orthorhombic MoTc2B (112) surface (space group Cmcm) by r2SCAN → vacuum work function 4.86 eV
orthorhombic Mg3Pd3Au2 (112) surface (space group Pmmm) by r2SCAN → vacuum work function 4.36 eV
tetragonal TaPt6Al (113) surface (space group P4/mmm) by r2SCAN → vacuum work function 5.10 eV
tetragonal HfAl2Ge (110) surface (space group I4/mmm) by r2SCAN+rVV10 → vacuum work function 4.15 eV
W6Fe7 (space group R-3m), (01-12) surface by r2SCAN → vacuum work function 4.54 eV
orthorhombic Pd3Au5 (221) surface (space group Cmmm) by RPBE → vacuum work function 5.08 eV
monoclinic CaLa8Ir4 (10-1) surface (space group C2/m) by r2SCAN → vacuum work function 2.60 eV
monoclinic Mn2Fe3Al4 (010) surface (space group C2/m) by r2SCAN → vacuum work function 4.60 eV
Sr2NiGe3 (space group Fmmm), (111) surface, no spin by PBEsol → vacuum work function 3.50 eV
Pd6B (space group C2/c), (001) surface by PBEsol → vacuum work function 5.17 eV
orthorhombic CaNiIn4 (010) surface (space group Cmcm), non-spin-polarized by r2SCAN+rVV10 → vacuum work function 4.14 eV
trigonal Ti2W (01-11) surface (space group P-3m1) by r2SCAN → vacuum work function 4.50 eV